* ordered Mg₀.₂₅Cd₀.₇₅O (Amm2, orthorhombic), (010) surface, 13.0-Å-thick slab: hybrid DFT (HSE06) calculated bandgap 1.64 eV
* In₃Ga₃P₅Sb (Pm, monoclinic): MS2 calculated bandgap 0.33 eV
* beta-magnesium pyrophosphate (C2/m, monoclinic): HSE06@PBE calculated bandgap 7.41 eV
* zinc-blende germanium carbide: DFT (r2SCAN) calculated bandgap 1.91 eV